DFT results

[GGA-PBEsol] GaFe3N (space group Pm-3m) (remark: doubtful: a missing or small moment may come from starting with too little spin, or none): bulk elastic modulus = 278 GPa
[GGA-PBE] W4VN5 (space group P-6m2), -2.25% biaxial strain in the (0001) plane: DOS near E_F (about ±0.2 eV) = 0.445 states/eV per atom, E(ε) − E(0) = 22.47 meV atom⁻¹, direction-averaged in-plane stress σ_ip (positive for tension) = -16.50 GPa
[GFN1-xTB (tight binding)] W3SnS3Se5 (space group P3m1) (remark: doubtful: it relaxed to a cell whose proportions differ from the given one's by over 8%; without LO-TO splitting): maximum zone-center phonon frequency (no LO-TO splitting) = 407 cm⁻¹
[LDA] CuAu-ordered Ga2PAs (space group P-4m2): effective mass of electrons = 0.06 m_0